optB88-vdW//rev-vdW-DF2 predicts that the reaction Ru(Me-amd)2(CO)2* → Ru(CH3NC(CH3)NCH2)(Me-amd)(CO)2* + H* on Ru(0001) precovered with 5.0 H per nm² (1.59 nm² cell, Me-amd: N,N'-dimethylacetamidinate) (remark: the same calculation in rev-vdW-DF2 missed its lab check on clean surfaces' barriers; the search may have missed a lower arrangement of the layer; the clean surface was searched harder than the layer) has a coverage-induced shift of the transition-state energy from its clean-surface value, both relative to the gas phase of 0.21 eV.
r2SCAN+rVV10//rev-vdW-DF2 predicts that the reaction Ir(acac)(CO)2* → Ir(CH3C(O)CC(CH3)O)(CO)2* + H* on Ir(111) precovered with 11.2 Al per nm² (1.61 nm² cell, acac: acetylacetonate) (remark: the same calculation in rev-vdW-DF2 missed its lab check on clean surfaces' barriers; the barrier may be far too high, as the path may not begin at the reactant's lowest pose; the surface itself rearranges; the search may have missed a lower arrangement of the layer; the barrier may be too low, as DFT didn't follow the whole path; it binds differently on the clean surface) has a coverage-induced shift of the transition-state energy from its clean-surface value, both relative to the gas phase of -0.53 eV.